Q: What does r²SCAN+DMFT at 600 K give for Sr2RuNbO6 (No. 194)?
A: The proportion of states on the magnetic ions at the poorer edge of the DMFT band gap, defined as 0 if the gap is absent or set by a broad band is 0.00 %.

Task: estimate the r2SCAN result for Fe6SiAs2 (P-62m).
Answer: magnetization M 1.6 μ_B/atom